Calculated properties

r²SCAN+rVV10 run on SiO2(0001) (α-quartz, 9.7 geminal SiOH/nm²), etch step (*O)2Si(OH)2 + H2O(g) + NH3(g) → (*O)Si(OH)3 + *OH + NH3(g) (H2O breaking the Si-O back bond, with NH3 as the proton's relay), 1.44 nm² supercell (remark: not checked against measurements; a better way to the gas may need less) finished: desorption energy of the gas-phase product = 0.51 eV
HSE06-D3(BJ)//r²SCAN+rVV10 run on H-terminated Si(001)-(2×1) stepped surface whose SB step edges are not rebonded, reaction H* + H* → H2(g) (recombinative desorption) at two neighbouring atoms of a step's edge (Si-H and Ge-H), surface cell area 4.73 nm² (remark: not checked against measurements; a state with two lone dangling bonds may have a lower, spin-polarized form; includes a rearrangement after desorption; its electronic state is in doubt) finished: product desorption energy = -0.11 eV